Compound, Case, Functional, Remark, Result
single Al adatom on Al(111) under 3% biaxial compressive strain, -, r2SCAN+rVV10, not checked against measurements, minimum activation energy for surface diffusion by hopping 0.029 eV
cubic boron nitride, "Zn on the B site, 1 × 10^20 defects per cm^3, each with charge +1 and 2 unpaired electrons, no phonon scattering by free carriers", HSE06 (partly with r2SCAN force constants) + T-matrix and Boltzmann transport, "the same calculation in r2SCAN missed its lab check on dopants that give free carriers; the defect's scattering is probably a little low; leaves out scattering by the defect's spin or reorientation; rough, as its spin state depends on the k-points", 200 K lattice thermal conductivity 479 W/mK; 400 K lattice thermal conductivity 295 W/mK; 600 K lattice thermal conductivity 257 W/mK
α-cristobalite SiO2(101) with 4.9 single silanols per nm², "band of the torsion of OH bonded to Si (2 modes per cell) at the reacting site after the step O-H* + Hf(OMe)4 → O-Hf(OMe)3* + MeOH, 1.6 nm² cell", DFT-PBEsol, "not checked against measurements; the product may have lower forms; rough, from few k-points", "infrared intensity per cell, sum of the two in-plane polarizations 30 km/mol"
"amorphous silicon nitride with excess silicon and 13 at.% incorporated H (SiN:H, simulated as Si52N56H16)", "reaction Si-N + H2O → Si-OH + H-N of one molecule with one Si-N bond, at one 1.81 Å bond picked for a low product, with the attacked Si bonded to 1 H, 2 N and 1 Si, and the leaving N to 3 Si at angles of 107° and 133° to the bond", PBE0-D3(BJ) on r2SCAN+rVV10 geometries, "barely checked against measurements; the glass is a bond-switching model; probably about 0.2 eV too low, to judge by coupled cluster on molecules; includes a lasting rearrangement of the glass", energy of the transition state with respect to the separated reactants (free molecule and glass) 0.55 eV
AlN (aluminum nitride), "P on the N site, charge +3, spin 1/2, about C1 symmetry, nucleus: Al with 4 N at 1.87 to 2.01 Å, 3.06 Å from the atom with the most spin", r2SCAN on HSE06 geometries, "a lower, rearranged state exists; the isotropic part lacks core polarization", isotropic ²⁷Al HFCC 13.0 MHz; axial hyperfine coupling constant b of ²⁷Al with A∥ = a + 2b 1.74 MHz
a-Si3N4 with an areal density of 4.3 per nm² for NH2 and 4.3 per nm² for NH, "tetrakis(ethylmethylamido)hafnium adsorbed on a full inhibitor layer of acetylacetone (enol) (bound by Hacac + NH2* → C5H7O2* + NH3; 3.4 per nm²), less one molecule per cell,, 1.16 nm² surface unit cell", rev-vdW-DF2//r2SCAN+rVV10, not checked against measurements; crowded by its periodic images; one patch of a glass that a learned potential made; the slab has a lower form, ΔE_ads for the molecularly adsorbed state (negative = stable) -0.99 eV
"monoclinic Hf0.5Zr0.5O2, space group P21/c, doped with chromium (6.25% of cation sites) and containing 1.56% compensating oxygen vacancies", "zero pressure, one Hf15Zr15Cr2O63 SQS", HSE06 on r2SCAN+rVV10 geometries, not checked against measurements, "highest occupied level relative to that of the polar Pca2_1 phase, aligned at the anions 0.15 eV; CBO with respect to the polar Pca21 phase, aligned at the anions -0.26 eV"
AsO2 + Cl⁺ + 2e⁻ channel in the electron ionization of gas-phase AsO2Cl, -, B2GP-PLYP-D3(BJ)//ωB97X-D3(BJ), not checked against measurements, 0 K thermochemical limit for the reaction 15.44 eV
otherwise hydrogen-terminated Si(110) surface, "band of the Si-H stretch of SiH bonded to three Si (3 modes per cell) at the reacting site before the step SiH2Cl* → SiH* + HCl(g) (at two bonded surface atoms (Si-SiH2Cl and Si-H)), 1.3 nm² supercell", rev-vdW-DF2, -, bond length averaged over the stretching bonds 1.506 angstrom
the gas-phase reaction PdBr → Pd + Br, -, a collision-limit estimate on PBE0-D3(BJ), not checked against measurements, common logarithm of an upper bound on the high-pressure-limit rate constant in s⁻¹ at 200 °C -13.2; common logarithm of an upper bound on the high-pressure-limit rate constant in s⁻¹ at 300 °C -8.5; common logarithm of an upper bound on the high-pressure-limit rate constant in s⁻¹ at 400 °C -5.2
interstitial H in amorphous In-Ga-Zn oxide (In:Ga:Zn = 3:2:1), 174-atom sample no. 6, r2SCAN + transition-state theory, "a learned potential made the glass; the activation energy is too high, to judge by measurements", "log10 of the defect diffusivity in cm²/s, charge +1, 100 °C -15.5; log10 of the defect diffusivity in cm²/s, charge +1, 200 °C -12.6; log10 of the defect diffusivity in cm²/s, charge +1, 300 °C -10.7; log10 of the defect diffusivity in cm²/s, charge +1, 400 °C -9.4"
"amorphous multicomponent oxide with In, Ga and Zn cations in a mole ratio of 10:1:1", "In atom (bonded to 6 O; to 5 O without the defect; 3.97 Å from the defect) at interstitial H (charge -1; as a hydroxyl; nearest metals In at 2.4 Å, In at 2.5 Å, In at 2.6 Å, In at 2.7 Å and In at 2.9 Å)", DFT-r2SCAN, "such values missed their lab check, which had only other elements; a learned potential made the glass; the structure isn't a minimum in HSE06; it may ionize in a larger cell; metals trap two of the electrons, and in HSE06 such forms are almost never as stable as charge +1; includes a lasting rearrangement of the glass", C_Q(¹¹⁵In) 125 MHz; asymmetry η_Q of the quadrupole coupling tensor 0.57
amorphous Al2O3 bearing 7.2 OH groups per square nanometer, "C atom (in C12H31N4W; bonded to 3 H and N; 0.6 Å above the adsorbate-free surface's top heavy atom; one of 3 alike) of reacted W(NtBu)2(NMe2)2 (turned into C12H31N4W (with H from the slab, on O)), adsorbed at an areal density of 0.45/nm²", PBEsol ΔSCF on r2SCAN+rVV10 geometries, "its lab check passed, but had no case like this; one small patch, and a learned potential made the glass; the surface is metastable, as it has a lower form; other products may be lower", BE(C 1s) relative to E_vac of the surface prior to adsorption (single-line experimental calibration) 290.53 eV
Er-substituted wurtzite GaN (4.17% cation-site substitution), "zero pressure, one Ga46Er2N48 SQS", r2SCAN+rVV10, this method missed its lab check, "ε∞ (E ⊥ c) 5.48; electronic contribution-only relative permittivity ε_∞,33, 3 ∥ c 5.63"
Mo(OH) adsorbed on the Mo (111) facet, -, RPBE//rev-vdW-DF2, the same calculation in rev-vdW-DF2 missed its lab check, "E_f [reference phases: Mo(s), H2O(g), H2(g)] -1.09 eV"
Er-substituted wurtzite GaN (33.3% cation-site substitution), "0 GPa, Ga32Er16N48 quasirandom supercell, single configuration, one polar domain", DFT-PBEsol, not checked against measurements, second-order elastic constant C11 234 GPa; second-order elastic constant C12 125 GPa; second-order elastic constant C13 115 GPa; second-order elastic constant C33 207 GPa; second-order elastic constant C44 62 GPa
O vacancy with added NH near the interface of amorphous Al2O3 on bixbyite In2O3(001), "z = 0.1 Å into amorphous Al2O3, with z = 0 at interface 1", DFT-HSE06, one site in one model; this method missed its lab check, position of the +2/+1 defect level above the bixbyite In2O3 valence band maximum 0.43 eV; position of the +1/0 defect level above the bixbyite In2O3 valence band maximum 1.19 eV
clean (110) facet of W, "reaction HfCp(NMe2)3 → C11H22HfN3* + H* (by C-H scission; HfCp(NMe2)3 = (cyclopentadienyl)tris(dimethylamido)hafnium) at a full inhibitor layer of CF3COOH (bound by CF3COOH → C2OF3* + O* + ½ H2; 3.4 per nm²), less one molecule per cell,, 1.48 nm² surface unit cell", r2SCAN+rVV10, "not checked against measurements; a product has no bond to the surface, and might desorb", "reaction energy to the adsorbed products, relative to the separated reactants -1.84 eV"
"Ru(0001) slab, initially bare, with S surface coverage of 4.0 atoms per square nanometre", "reaction S(g) → S(surface), surface unit cell of 0.76 nm²", r2SCAN+rVV10, this method missed its lab check, mean ΔE_rxn from zero up to this coverage -6.10 eV
"amorphous multicomponent oxide with In, Ga and Zn cations in a mole ratio of 1:2:1", "18 In atoms, defect-free, melt-quenched sample 1", HSE06 on r2SCAN geometries, "such values missed their lab check, which had only other elements; a learned potential made the glass", "avg. ¹¹⁵In QCC magnitude (C_Q, all sites) 205 MHz; mean abs(C_Q) of ¹¹⁵In (10 sites, In–O CN = 5) 228 MHz; mean abs(C_Q) of ¹¹⁵In (8 sites, In–O CN = 6) 177 MHz"
underdense amorphous InGaZnO4 of density 5.53 g/cm³, "Ga atom (bonded to 4 O; 3.50 Å from the defect) at interstitial H (charge -1; as a hydroxyl; nearest metals Ga at 2.4 Å, Zn at 2.5 Å, Zn at 2.5 Å, Zn at 2.9 Å and Ga at 3.1 Å)", LAK on r2SCAN geometries, "such values missed their lab check; a learned potential made the glass; it may ionize in a larger cell; metals trap two of the electrons, and in HSE06 such forms are almost never as stable as charge +1; includes a lasting rearrangement of the glass", NQCC C_Q for Ga-71 15.8 MHz
"amorphous multicomponent oxide with In, Ga and Zn cations in a mole ratio of 2:2:1", "O atom (bonded to 3 In at 2.07 to 2.11 Å), defect-free, melt-quenched sample 8", LAK on r2SCAN geometries, such values missed their lab check; a learned potential made the glass, electric quadrupole coupling constant C_Q of the O-17 nucleus 3.39 MHz
fluorite calcium fluoride, "interstitial F, lowest-energy configuration for each charge state", DFT-r2SCAN, not checked against measurements, "acceptor ionization energy (0/-) 1.02 eV; d(E_T − E_V)/dp, 0/-1 level 13 meV/GPa; pressure coefficient of the (0/-1) transition level relative to the conduction band, as depth below the CBM 54 meV/GPa"
"layered hexagonal AlN (layers constrained to be planar) with 25% of all cations replaced by In, exclusively in alternate basal planes", Al36In12N48 cell at its equilibrium lattice parameters, DFT (LDA), not checked against measurements, unit-cell parameter a 3.387 angstrom; c-axis length 4.377 angstrom